DFT results

Ni1 Pt1 Si2 (Pmc21), (010)-oriented surface, d_slab = 5.8 Å by PBE -> E_vac − EF 4.73 eV